Simulation summary

According to r2SCAN ΔSCF, a Ga atom (with a share of the trapped electrons; neighbours O at 1.86, 1.91 and 1.92 Å; nearest metal Ga at 2.40 Å; 3.16 Å from the defect) at interstitial H (charge -1; as a hydroxyl; nearest metals Zn at 2.5 Å, Ga at 2.5 Å, Ga at 2.6 Å, Ga at 2.8 Å and Ga at 3.2 Å) in amorphous In-Ga-Zn-O (In:Ga:Zn = 2:3:1) (remark: not checked against measurements; a learned potential made the glass; metals trap two of the electrons, and in HSE06 such forms are almost never as stable as charge +1; without the cell's charged background, about 0.2 eV higher per unit of positive charge) has a core-level Ga 2p binding-energy shift (relative to its element's mean in the defect-free film) of -0.82 eV.